Calculated properties

According to MACE-MPA-0 (machine-learned potential), ScMnSi (P4/nmm) has a cell volume per atom of 16.1 A^3/atom.
According to PBEsol, Y2VRh3 (R-3m) has a cell volume per atom of 17.2 A^3/atom.
At the r²SCAN+D3(BJ) level, Sb2SnTeSe4 (P1, #1) shows a cell volume per atom of 33.9 A^3/atom.
At the PET-MAD-S 1.6+D3(BJ) (machine-learned potential) level, Al2BP2As (I-4m2, #119) shows a cell volume per atom of 17.8 A^3/atom.
According to SevenNet-l3i5 (machine-learned potential), Fe2PtPdNi2 (P4/mmm) has a cell volume per atom of 12.9 A^3/atom.
At the rVV10 level, ordered GeSe0.25Te0.5S0.25 (Cm, #8) shows a cell volume per atom of 26.8 A^3/atom.
According to PBEsol, ZnCu2RuY4 (R-3m, #166) has a cell volume per atom of 20.2 A^3/atom.
At the PBEsol level, Sn2GaPt2Y2 (P1, #1) shows a cell volume per atom of 20.7 A^3/atom.
At the HSE06 level, Ti3Ni2Pt2Bi4 (C2) shows a cell volume per atom of 20.9 A^3/atom.
At the r²SCAN level, Bi2CdS4 (C2/m, #12) shows a cell volume per atom of 25.1 A^3/atom.
At the CHGNet 0.3.0 (machine-learned potential) level, TlMg2 (P-62m, #189) (remark: doubtful: it relaxed to a cell whose proportions differ from the given one's by over 8%) shows a cell volume per atom of 23.8 A^3/atom.
According to HSE06+D3, CrS2 (R3m) has a cell volume per atom of 15.8 A^3/atom.